Calculated properties

Sc4RhAl3 (space group P4/mmm, no. 123) was studied in r2SCAN, where its permittivity at 633 nm (ε1) equals -1.6 and its permittivity at 633 nm (ε2) equals 28. Li2GdHoF8 (space group I-4, no. 82) was studied in r2SCAN, where its nearest neighbours (Li–F) equals 1.89 Å, its nearest neighbours (Ho–F) equals 2.23 Å and its nearest neighbours (Gd–F) equals 2.29 Å. Within r²SCAN+rVV10, Sn3Te2Se (space group Immm, no. 71) is found to have a mean Bader basin volume (Sn) of 25.2 Å³, a mean Bader basin volume (Te) of 36.9 Å³ and a mean Bader basin volume (Se) of 31.2 Å³. LaFePoO6 (space group P-31c, no. 163) was studied in HSE06, where its theoretical least direct gap equals 2.86 eV and its theoretical band gap with spin-orbit coupling equals 2.76 eV. VMnRuGa (space group F-43m) was studied in r2SCAN, where its unscreened plasma energy of free electrons equals 1.93 eV, its lowest plasmon equals 7.35 eV, its sunlight absorbed by an opaque piece equals 42 %, its daylight through a 10 nm film equals 16 % and its mean interband ε2 from 800 to 2500 nm equals 42. Within r²SCAN+U, RaNp(PO4)2 (space group C2/c, no. 15) is found to have a volume of 13.6 Å³/atom. Within r2SCAN, Pd8ZnSe2 (space group Cm, no. 8) is found to have a theoretical band gap of 0.00 eV. Within r²SCAN+rVV10, RbNaZnS2 (space group C2/c, no. 15) is found to have a mean Bader charge (Rb) of 0.81 e, a mean Bader charge (Na) of 0.83 e, a mean Bader charge (Zn) of 0.91 e and a mean Bader charge (S) of -1.28 e. Within r2SCAN, Y6GaAl5 (space group Cmmm, no. 65) is found to have an absorption of a small sphere in water (400 to 700 nm) of 12 μm²/μm³ and an absorption of a small sphere in water (700 to 1350 nm) of 2.7 μm²/μm³. Within r²SCAN+rVV10 shifted to the HSE06 gap, RbMnScTe3 (space group Cmcm, no. 63) is found to have a refractive index at long wavelengths of 2.69, an electronic permittivity of 7.22, a refractive index at 589 nm of 3.39, a birefringence at long wavelengths of 0.320, a birefringence at 589 nm of 0.874 and an onset of direct absorption at 1 per μm of 2.03 eV. La2U2Se7 (space group Imm2) was studied in HSE06, where its theoretical least direct gap equals 1.24 eV. Within r²SCAN+rVV10, Cs6OCl4 (space group R-3c, no. 167) is found to have a nearest neighbours (Cs–O) of 2.84 Å and a nearest neighbours (Cs–Cl) of 3.41 Å. Within r²SCAN+rVV10, YInBr4 (space group C2/m) is found to have a volume of 34.5 Å³/atom. Within r2SCAN, BaIn6Ge2 (space group P4/mmm, no. 123) is found to have an electrons per atom (filled shells, Ba 5p) of 6.0, a band centre from the Fermi level (filled shells, Ba 5p) of -13.87 eV, an electrons per atom (filled shells, In 5s) of 1.3, a band centre from the Fermi level (filled shells, In 5s) of -4.53 eV, an electrons per atom (filled shells, In 5p) of 1.7 and a band centre from the Fermi level (filled shells, In 5p) of -3.57 eV. C7H12Cl6N6O6 (space group C2, no. 5) was studied in r²SCAN+rVV10, where its elastic constant (C44) equals 16.8 GPa, its elastic constant (C55) equals 11.9 GPa, its elastic constant (C66) equals 5.4 GPa, its elastic constant (C15) equals 2.1 GPa, its elastic constant (C25) equals 6.2 GPa and its elastic constant (C35) equals 10.0 GPa. Ti4MoFe3 (space group P4/mmm) was studied in r2SCAN, where its states at the Fermi level per eV per atom of its element (Ti 3d) equals 0.33, its states at the Fermi level per eV per atom of its element (Mo 4d) equals 1.21 and its states at the Fermi level per eV per atom of its element (Fe 3d) equals 0.27.